DFT results

Formula & Space group & Functional & Remark & Calculated band gap [eV] \\
\hline
rhombohedral caesium lead fluoride & - & PBE0 & - & 5.48 \\
Lu$_{4}$C$_{3}$ & Pm$\bar{3}$m & r2SCAN & - & 0.00 \\
PdSeCl & P-1 & HSE06 & - & 1.09 \\
schafarzikite-type CoSb$_{2}$O$_{4}$ & - & r2SCAN+U & - & 2.41 \\
Ag2NbSbO6 & Imma & HSE06 & - & 2.70 \\
alpha-silver vanadium trioxide & C2/c & HSE06 & - & 3.17 \\
Be$_{2}$FeAlO$_{4}$ & P$\bar{3}$m1 & r2SCAN+U & - & 0.00 \\
manganic fluoride & C2/c & HSE06 & - & 2.29 \\
Be$_{3}$Cl$_{2}$F$_{4}$ & C2/c & HSE06 & - & 8.03 \\
Cs$_{2}$TcI$_{5}$ & P4/mmm & HSE06 & - & 1.34 \\
KSbO2 & C2/c & HSE06 & - & 2.82 \\
ZnMnCr$_{2}$O$_{6}$ & R3 & PBE & - & 0.74 \\
Co$_{4}$Te$_{3}$Se & Pmm2 & r2SCAN+rVV10 & - & 0.00 \\
NaCaScO$_{3}$ & C2 & r2SCAN & - & 4.43 \\
vacancy-ordered double perovskite K$_{2}$SnI$_{6}$ & Fm$\bar{3}$m & r2SCAN+rVV10 & - & 0.13 \\
Cs$_{2}$La$_{3}$YCl$_{14}$ & Cmcm & r2SCAN+rVV10 & - & 4.29 \\
LiCdAlP2 & P-4m2 & HSE06 & - & 1.73 \\
anhydrous magnesium sulfate & P3$_{1}$21 & DD-r2SCANH & - & 10.68 \\
LuOBr & R-3m & HSE06 & - & 5.13 \\
K4PbO3 & P21 & HSE06 & - & 3.45 \\
PbSb2F12 & Pa-3 & r2SCAN & - & 6.19 \\
Ca$_{3}$Ni$_{7}$Cu$_{2}$ & R$\bar{3}$m & r2SCAN & - & 0.00 \\
Li$_{2}$LuAg & Fm$\bar{3}$m & r2SCAN & - & 0.00 \\
CsBaBiO$_{4}$ & I4mm & HSE06 & - & 2.48 \\
Cs$_{2}$NaHoI$_{6}$ & I4/m & HSE06 & 4f levels left out & 4.47 \\
RbAuBr3Cl & Pc & r2SCAN+rVV10 & - & 1.71 \\
K$_{7}$NbSiSe$_{8}$ & P$\bar{4}$ & r2SCAN & - & 2.16 \\
HfZrO$_{2}$S$_{2}$ & R$\bar{3}$m & HSE06 & - & 1.78 \\
NbSeSCl$_{2}$ & P$\bar{1}$ & HSE06 & - & 2.09 \\
NaCu$_{2}$CmF$_{8}$ & I422 & r2SCAN & - & 1.81 \\
Sc$_{2}$CI$_{2}$ & P$\bar{3}$m1 & r2SCAN+rVV10 & - & 0.29 \\
TlPaF$_{6}$ & R$\bar{3}$m & DD-r2SCANH with spin-orbit coupling & - & 8.23 \\